Calculated properties

trigonal SnZrS₂Te₂ (space group No. 164), neutral Te on the Sn site (Te_{Sn}), 24-atom cell by rev-vdW-DF2 → near-Fermi-level density of states (DOS, window half-width ≈ 0.4 eV) 0.476 states/eV per atom
Cu2Al3 (space group P-3m1), Ta substituting for Al (6-fold site), 1 in 27 by r²SCAN → near-Fermi-level density of states (DOS, window half-width ≈ 0.4 eV) 0.303 states/eV per atom
trigonal MoN (space group No. 156) by AM05 → near-Fermi-level density of states (DOS, window half-width ≈ 0.4 eV) 0.555 states/eV per atom
CaIr2Si (space group I41/amd), Al substituting for Si, 1 in 8 by GGA-PBEsol → near-Fermi-level density of states (DOS, window half-width ≈ 0.4 eV) 0.445 states/eV per atom